{"formula": "CdF2", "case": "two-dimensional structure, +3.2% uniaxial strain along a shortest lattice vector, other dimensions held", "xc": "GGA-PBEsol", "electron effective mass [m0]": 0.55}